Calculated properties

an O vacancy near the interface of SiO2 on Si0.5Ge0.5(001) strained to Si, 2.7 Å into the amorphous SiO2 from interface 1, at a site bonded to 2 Si by HISS (remark: one site in one model; shallow levels aren't counted) → thermodynamically stable charge state for all Fermi levels in the Si₀.₅Ge₀.₅ gap 0.00 e